First-principles data

r²SCAN run on In on the P site near the interface of Al2O3 on In-terminated InP(001), 1.1 Å into the InP from interface 2, the lower cation-terminated (001) face of InP against Al2O3, at a site bonded to 4 In (remark: one site in one model; a metastable level in HSE06; includes a wider rearrangement of the stack; the same calculation in HSE06 missed its lab check) finished: transition level above valence band of InP (+4/+3) = 0.21 eV, transition level above valence band of InP (+2/+1) = 0.71 eV, transition level above valence band of InP (+1/0) = 0.56 eV